Simulation summary

Q: What does DFT (r2SCAN) give for an O atom (bonded to 1 In and 2 Zn; 2.63 Å from the defect) at an O vacancy holding one H (charge -1; as H on metal; the missing O was bonded to 2 In and 1 Zn; nearest metals In at 1.6 Å, In at 1.8 Å, Zn at 2.3 Å, In at 3.2 Å and In at 3.3 Å) in amorphous In-Zn oxide (In:Zn = 1:1) (remark: such values missed their lab check; a learned potential made the glass; the structure isn't a minimum in HSE06; it may ionize in a larger cell; metals trap two of the electrons, and in HSE06 such forms are almost never as stable as charge +1)?
A: The ¹⁷O quadrupolar coupling constant C_Q is 3.90 MHz and the quadrupolar asymmetry is 0.25.

Task: estimate the DFT (r2SCAN) result for an O atom (bonded to 2 In and 2 Zn; 3.81 Å from the defect) at interstitial H (charge -1; as H on metal; nearest metals Zn at 1.6 Å, Zn at 1.9 Å, Zn at 2.1 Å, Zn at 2.3 Å and Zn at 3.0 Å) in non-crystalline In–Ga–Zn oxide with [In]:[Ga]:[Zn] = 2:1:3 (remark: such values missed their lab check; a learned potential made the glass; usually not the lowest form at this charge; the sign means little, as η is near 1).
Answer: ¹⁷O quadrupolar coupling constant C_Q 1.56 MHz and quadrupolar asymmetry 0.94

Task: estimate the rev-vdW-DF2//r2SCAN+rVV10 result for NH on amorphous Al2O3 with 7.2 OH/nm² (coverage 0.90 per nm², reacted: NH2 (with H from the surface, on O)) (remark: not checked against measurements; one small patch, and a learned potential made the glass; the surface is metastable, as it has a lower form; other products may be lower).
Answer: reactive chemisorption energy, gas-phase reference (negative = exothermic) -2.42 eV

Task: estimate the r2SCAN on HSE06 geometries result for As substituting for N in gallium(III) nitride (charge +1, spin 1/2, about C1 symmetry, nucleus: N with 4 Ga at 1.91 to 1.97 Å, 3.23 Å from the atom with the most spin) (remark: in a test radical the isotropic part was over 25% off the all-electron value).
Answer: ¹⁴N isotropic hyperfine coupling constant 9.61 MHz and nitrogen-14 anisotropic hyperfine parameter (A∥ − a)/2 4.96 MHz

Task: estimate the DFT-PBEsol result for a 5-atom Rh cluster on monolayer MoSe2 (unreacted with the surface) (remark: the same calculation in r2SCAN+rVV10 missed its lab check; the flat form isn't level).
Answer: energy of the heaped or upright form less the flat-lying form -0.73 eV

Task: estimate the r2SCAN+rVV10 result for a free-standing (001) film of 4 cation layers cut from polar orthorhombic (Pca21) HfO2 (polar axis c, with 2 H2O taken up on each face and 1 × (H⁺ taken off on the positive face and H⁺ added on the negative face) per 26 Å² cell) (remark: not checked against measurements).
Answer: relative change in interlayer spacing from the bulk value for cation layers 1 and 2 (layer 1 at the positive face of the polarisation) -0.2 %, relative change in interlayer spacing from the bulk value for cation layers 2 and 3 (layer 1 at the positive face of the polarisation) -0.2 % and relative change in interlayer spacing from the bulk value for cation layers 3 and 4 (layer 1 at the positive face of the polarisation) -0.6 %

Task: estimate the rev-vdW-DF2 result for an adlayer of CO on Ni-terminated δ-Ni2Si(100) (axes b < a < c) (1.05 nm² cell).
Answer: work function at a coverage of 1.0 per nm² 5.13 eV, mean net charge per adsorbate from Bader analysis, coverage 1.0 per nm² -0.18 e, work function at a coverage of 3.8 per nm² 5.56 eV, mean net charge per adsorbate from Bader analysis, coverage 3.8 per nm² -0.16 e, work function at a coverage of 5.7 per nm² 5.70 eV and mean net charge per adsorbate from Bader analysis, coverage 5.7 per nm² -0.16 e

Q: What does transition-state theory on HSE06-D3(BJ)//r2SCAN+rVV10 give for MoCl5 adsorbed on a full inhibitor layer of (dimethylamino)trimethylsilane (bound by SiMe3(NMe2) + H* → SiC3H9* + C2H7N; 3.0 per nm²), less one molecule per cell, on hydroxylated monoclinic ZrO2(-111), with 4.5 bridging OH per nm² (1.33 nm² cell, gas at 10 Pa) (remark: not checked against measurements; with estimated vibrations)?
A: The log10 of the equilibrium site occupancy (fraction of sites) by the intact molecule at 400 °C, neglecting reactions is 0.0.

Task: estimate the LAK ΔSCF on r2SCAN geometries result for an O atom (bonded to 2 Ta at 2.16 to 2.23 Å and 2 Hf at 2.22 to 2.31 Å; 1.8 Å from the defect's centre; 1.9 Å into the amorphous HfO2 from the electrode's outer plane) at an O vacancy (2.0 Å into the amorphous HfO2 from the electrode's outer plane) in a stack of TaN(001)/a-HfO2/TaN(001) MIM structure with 4.8 added oxygen atoms per nm² (remark: atoms' shifts narrowly missed their lab check; one small model of the interface; the stack has a lower, rebuilt form; includes a wider rearrangement of the stack; atoms move off their sites; a lower structure may be missing; the oxide's binding energies are probably too high).
Answer: oxygen 1s photoelectron binding energy Eb below the Fermi level, calibrated to one experimental reference line 530.70 eV

Q: What does DFT (r2SCAN) give for the asymmetric (-5 5 -2)/(-1 1 1) grain boundary with 61° misorientation in θ-CuAl2?
A: The largest void radius, taken to atomic centers with no atomic radius subtracted is 2.18 Å.

Task: estimate the LAK on r2SCAN geometries result for a Ga atom (neighbours O at 1.81, 1.87 and 1.91 Å; nearest metal Zn at 2.95 Å; 1.91 Å from the defect) with the most spin in its sphere at an O vacancy (charge +1; the missing O was bonded to 1 In, 1 Ga and 1 Zn; nearest metals Ga at 1.9 Å, Zn at 2.4 Å, In at 2.5 Å, Zn at 2.9 Å and In at 3.5 Å) in non-crystalline In–Ga–Zn oxide with [In]:[Ga]:[Zn] = 4:2:3 (remark: a learned potential made the glass; it may ionize in a larger cell; this form is never the stable one in HSE06).
Answer: s-channel spin population in the atom's projector augmented-wave sphere 0.132 electrons, p component of the local spin magnetization in the PAW sphere 0.108 electrons and nd↑ − nd↓ in the atom's PAW sphere 0.002 electrons

Task: estimate the hybrid DFT (HSE06) result for a vacancy of C next to a vacancy of Si in 3C-SiC in F-43m (3C polytype, charge -1, spin 1/2, about Cs symmetry, nucleus: C with 3 Si at 1.79 to 1.80 Å, 3.3 Å from the atom with the most spin, mean of 2 alike).
Answer: smallest-magnitude principal value of the ¹³C hyperfine tensor 22.3 MHz, ¹³C hyperfine tensor eigenvalue with the second-largest absolute value 22.6 MHz, largest-magnitude principal value of the ¹³C hyperfine tensor 43.1 MHz and core polarisation term of the ¹³C isotropic HFCC -7.36 MHz